Calculated properties

beta-MoGe2 (space group I4/mmm), +1.5% shear strain between [001] and [100]; r²SCAN; density of states within about 0.2 eV of the Fermi energy 0.157 states/eV per atom; average vF 4.240 10⁵ m/s; strain energy 1.740 meV per atom; shear stress σs 2.434 GPa